DFT results

crystal, space group, system, functional, remark, result
rhombohedral Co-In-Sn compound Co4In3Sn, R-3m, -, DFT-r2SCAN, -, density ρ 9.67 g/cm3; energy relative to competing phases 190 meV atom⁻¹; crystal binding energy relative to isolated atoms 3.49 eV atom⁻¹; N(EF) 0.45 per eV per atom
cubic Co-Ir compound CoIr3, Pm-3m, -, DFT-r2SCAN, -, density ρ 19.49 g/cm3; energy relative to competing phases 42 meV atom⁻¹; crystal binding energy relative to isolated atoms 6.48 eV atom⁻¹; N(EF) 0.90 per eV per atom
tetragonal Ag2GaAlSe4 (silver gallium aluminum selenide), I-4, -, r2SCAN+rVV10, -, bulk modulus B 60 GPa
orthorhombic NbWS4 (niobium tungsten sulfide), Pmmn, (010)-oriented surface, r2SCAN+rVV10, -, specific surface energy 0.20 J m⁻²
tetragonal Ga3AlP4 (gallium aluminum phosphide), I-42m, Hg_Ga, "the study of a defect (r2SCAN, against HSE06's band edges)", -, mid-gap defect formation energy in the most favourable chemical-potential limit 0.74 eV
AlVO4, P-1, -, DFT-r2SCAN, -, density ρ 3.33 g/cm3; energy relative to competing phases -34 meV atom⁻¹; crystal binding energy relative to isolated atoms 6.13 eV atom⁻¹
AlSe, R-3m, (0001) surface, "HSE06, as a correction to r2SCAN+rVV10", -, ionization potential from the HSE06 hybrid functional 5.66 eV; HSE06 electron affinity of the most stable surface 3.93 eV
L21 ScNi2Ga, -, (110)-oriented surface, "BEEF-vdW, on RPBE's structures", -, BEEF-vdW adsorption energy of CO -1.68 eV
chalcopyrite copper gallium sulfide, I-42d, -, DFT-r2SCAN, no self-trapped carrier was found, hole self-trapping energy 0.00 eV
rhombohedral Tc-Fe compound TcFe12, R-3, (14-50)-oriented surface, DFT-r2SCAN, -, specific surface energy 2.60 J m⁻²
monoclinic Zn2MnPd2O8 (zinc manganese palladium oxide), C2/m, -, r2SCAN+U, -, net spin moment 0.00 μB per atom
monoclinic Ti9O2N4, C2/m, "(001)-oriented surface, slab: large", DFT-r2SCAN, -, Ead of F using r²SCAN -3.023 eV
rhombohedral CaNiF6 (calcium nickel fluoride), R-3, "(01-12)-oriented surface, spin-restricted", DFT-r2SCAN, -, IP 9.30 eV
tetragonal Ba2HfTiO6 (barium hafnium titanium oxide), P4mm, -, r2SCAN+rVV10, -, heat of formation -3.61 eV atom⁻¹
c-silicon, -, -, DFT-r2SCAN, -, heat of formation 0.00 eV atom⁻¹
ZrPdIn2, Cmcm, -, DFT-r2SCAN, -, heat of formation -0.48 eV atom⁻¹